Calculated properties

With EAM (force field), we obtain for the Ti-Mo-Cu compound TiMoCu [P4/nmm, tetragonal] a C44 of 82.55 GPa, an isotropic Poisson ratio (VRH) of 0.294, a longitudinal sound speed in the polycrystalline material of 5.513 km/s, a polycrystalline shear wave velocity of 2.976 km/s and a θ_D from elastic constants of 399.5 K.
Calculations on BeCd₂SSe₂ [Imm2, orthorhombic] with HSE06 hybrid DFT yield a mean atomic volume of 23.4 Å³/atom.
Calculations on the Mo-Rh-Co-Ni compound Mo₄Rh₂CoNi [P2₁/m, monoclinic] (2/2 superlattice) with r2SCAN meta-GGA yield a spectral reflectance at 589 nm of 62.51 %, a n(589 nm) of 4.561, an extinction coefficient at 589 nm of 4.212, a n(193 nm) of 1.034 and an extinction coefficient at 193 nm of 2.752.
Calculations on the W-Pt-Al-Cu compound W₂Pt₂AlCu [P4mm, tetragonal] (1/1 superlattice) with MACE-MPA-0 (machine-learned potential) yield a formation enthalpy of -0.28 eV/atom.
With HSE06 hybrid DFT, we obtain for CdHgC₂N₄ [R3̄m, rhombohedral] (1/1 superlattice) a formation enthalpy of 0.32 eV/atom.
Calculations on the calcium nickel copper silicide Ca₂Ni₃CuSi₂ [P3m1, trigonal] with SevenNet-0 (machine-learned potential) yield a mean atomic volume of 17.3 Å³/atom.
Calculations on Sr2FeCuO4 [Amm2] (1 + 1 superlattice) with RPA@r2SCAN yield a formation enthalpy of -2.07 eV/atom.
Calculations on L12 TiPt₃ [Pm3̄m, cubic] with OFR2 (remark: doubtful: the average over energy may be far from the value at the Fermi level itself, and can even change the other way) yield a N(E) within ~0.4 eV of E_F of 0.689 states/eV per atom.